Q: What does PET-OMat-S (machine-learned potential) give for Cd7S4Se3 in R3m, rhombohedral?
A: The lowest optical phonon at the zone centre (negative if imaginary) is 20.75 cm⁻¹, the mean lattice thermal conductivity at 300 K is 6.124 W/(m K), the lattice thermal conductivity across the c axis at 300 K is 6.230 W/(m K), the lattice thermal conductivity along the c axis at 300 K is 5.912 W/(m K) and the mean lattice thermal conductivity at 300 K with a single isotope of each element is 6.267 W/(m K).

Q: What does DFT-LDA give for CsIrTe2 in P63/mmc?
A: The volume is 28.8 Å³ per atom.

Task: estimate the r²SCANh result for antifluorite Li2O.
Answer: calculated smallest direct gap 7.054 eV

Task: estimate the r²SCAN result for AlSiCN in P3m1, trigonal (under biaxial strain of +2.4% in the (0001) plane, other dimensions fixed) (remark: without LO-TO splitting).
Answer: top optical phonon 764 cm⁻¹